| Formula | Case | Functional | Remark | Solute segregation energy from its most stable site in bulk W to the most favourable segregation site (negative for exothermic segregation) [eV] |
|---|---|---|---|---|
| Zn at the Σ5 symmetric tilt GB in bcc W with boundary plane (310) and tilt axis [001] | boundary loaded with 1.26 solute atoms per nm² | DFT (PBEsol) | the same calculation in r2SCAN missed its lab check | -0.55 |